DFT results

* a-InGaZnO4 (cooling rate 3 K/ps), Ga atom (bonded to 4 O; 3.38 Å from the defect) at interstitial H (charge -1; as a hydroxyl; nearest metals Ga at 2.4 Å, Zn at 2.5 Å, Zn at 2.9 Å, Zn at 2.9 Å and Ga at 3.1 Å): LAK on r2SCAN geometries (remark: such values missed their lab check; a learned potential made the glass; metals trap two of the electrons, and in HSE06 such forms are almost never as stable as charge +1) quadrupole coupling C_Q of ⁷¹Ga 8.0 MHz